Calculated properties

## MgZnO2 (R-3m), +1.5% uniaxial strain along [11-20]
PBEsol results
lowest zone-center optical phonon frequency (negative if imaginary): 105.4 1/cm
relative permittivity εr (electronic contribution, averaged over directions): 4.127
zero-frequency electronic refractive index (directional average): 2.031

## K2PdBr4 (P4/mmm)
PBEsol results
lowest zone-center optical phonon frequency (negative if imaginary): 47.66 1/cm